Calculated properties

formula & space group & system & method & remark & result \\
\hline
calcium copper oxide (CaCu7O12) & Im-3, #204 & neutral interstitial carbon atom (C_i), 40 atoms per supercell & DFT-r2SCAN & - & average DOS within approximately ±0.4 eV of the Fermi level 0.365 states/eV per atom \\
HfZr2VTe8 & P2/m & neutral Te vacancy (site 1 of 4), 24-atom cell, from the pure elements & PET-OMat-S (machine-learned potential) & doubtful: it includes the strain energy of another functional's geometry & formation enthalpy 1.5 eV \\
tantalum bismuth sulfide (Ta4BiS7) & R-3m, #166 & distant pair & rVV10 & - & average DOS within approximately ±0.4 eV of the Fermi level 0.532 states/eV per atom \\
Hf3In5 intermetallic & Cmmm, #65 & - & DFT-HSE06 & - & V/N 22 Å3/atom \\
calcium tungsten oxide (CaWO4) & C2/c, #15 & zinc incorporated on the tungsten sublattice (Zn_W), sublattice concentration 1/4 & DFT-r2SCAN & - & substitutional energy 11.4 eV \\
D022 VPd3 & I4/mmm & - & v2-sregTM & not the ground state & calculated energy gap 0.0 eV \\
orthorhombic LaYO3 & Pnma & (001) surface, 11.7 Å film & DFT-PBEsol & - & electron affinity (EA) 1.8 eV \\
Co3Pt3Ni2 & Immm & (010) surface, 9.3 Å film & DFT-HSE06 & doubtful: the cells may be in different spin or electronic states, so their differences needn't come from the stated change & magnetic moment per atom 1.2 μ_B/atom \\
inverse perovskite Sr3GeO & Pnma, #62 & - & DFT-HSE06 & - & calculated largest spacing between adjacent energy levels near the Fermi level 0.836 eV; calculated energy separation between the highest filled and lowest empty states 0.836 eV \\
ScGaAl intermetallic & P-6m2, #187 & hafnium incorporated on the scandium sublattice (Hf_Sc), sublattice concentration 1/12 & DFT-PBEsol & - & average DOS within approximately ±0.4 eV of the Fermi level 0.359 states/eV per atom \\
cobalt nickel silver antimonide (CoNiAgSb4) & C2/m, #12 & - & DFT-PBEsol & - & average DOS within approximately ±0.4 eV of the Fermi level 0.536 states/eV per atom; ΔE_mix vs. R-3m Co2AgSb4 and R-3m Ni2AgSb4 11.38 meV atom⁻¹ \\
TlO3Cl & R3m, #160 & - & DFT-HSE06 & doubtful: it relaxed to a cell whose proportions differ from the given one's by over 8% & calculated energy gap 5.5 eV \\
Ti8N3O & C2/m, #12 & carbon incorporated on the nitrogen sublattice (C_N) (site 1 of 2), sublattice concentration 1/9 & DFT-HSE06 & - & average DOS within approximately ±0.4 eV of the Fermi level 0.510 states/eV per atom \\
CrSCl & P3m1, #156 & two-dimensional structure, 1L nanosheet & DFT-HSE06 & - & magnetic moment per atom 1.0 μ_B/atom \\
TiNb3Co7Cu intermetallic & Cm, #8 & neutral cobalt monovacancy (V_Co) (next to 6 Co), 36 atoms per supercell & DFT-HSE06 & doubtful: the cells may be in different spin or electronic states, so their differences needn't come from the stated change & average DOS within approximately ±0.4 eV of the Fermi level 0.557 states/eV per atom; DOS spin polarization near E_F 11.28 %; total magnetization of the cell 36.6 μ_B; maximum local spin moment 2.055 μ_B \\
SrPdIn4 intermetallic & P21/m, #11 & - & DFT-r2SCAN & - & cell parameter a 4.580 Å; b-axis lattice constant 7.550 Å; unit-cell edge length c 8.875 Å \\